Crystal & System & Method & Remark & Result \\
\hline
vacant O site near the boundary between Al$_2$O$_3$ and In$_{0.5}$Ga$_{0.5}$As(110) & 4.2 Å into the amorphous Al2O3 from interface 2, the lower (110) face of In0.5Ga0.5As against Al2O3, at a site bonded to 3 Al & hybrid DFT (HSE06) & one site in one model; this method missed its lab check & Fermi-contact term A$_{iso}$ for Al-27, atom of highest spin density, q = +1 453.0 MHz \\
an As vacancy near the interface of pseudomorphic In0.5Al0.5As on In0.5Ga0.5As(001) & 8.1 Å into the In0.5Al0.5As from interface 2, at a site bonded to 2 Al + 2 In & hybrid DFT (HSE06) & one site in one model; this method missed its lab check & Fermi-contact term A$_{iso}$ for Al-27, atom of highest spin density, q = 0 451.8 MHz \\
vacant O site near the amorphous Al$_2$O$_3$/monolayer WSe$_2$ interface & 2.1 Å from interface 1 in a-Al$_2$O$_3$, coordinated by 3 Al & HSE06+D3(BJ) & one site in one model; this method missed its lab check & Fermi-contact term A$_{iso}$ for Al-27, atom of highest spin density, q = +1 883.2 MHz \\